{"compound": "Pb₂AgAu₂Pd₃", "space_group": "Amm2", "method": "GGA-PBEsol", "D(E) averaged from about 0.2 eV below to about 0.2 eV above E_F [states/eV per atom]": 0.504}